We ran HSE06 hybrid DFT on alpha-quartz silica in P3₂21 (applied [0001]–[112̄0] shear of +3%) and found that its theoretical bandgap is 7.6 eV. Experiment gives unstrained SiO2 (quartz, P3121) a band gap of 9.0 eV (approximate). We ran HSE06 hybrid DFT on RhPt5 in Cmmm and found that its theoretical bandgap is 0.0 eV. When CuInF4 in P-43m (at 4 GPa) is calculated with HSE06 hybrid DFT, the theoretical bandgap is 0.6 eV. We ran r2SCAN meta-GGA on BaBiPS4 in C2/m and found that its theoretical bandgap is 0.0 eV.